Computed values

## monoclinic O8SnW2 (space group P2/c)
HSE06 results
formation energy: -1.92 eV per atom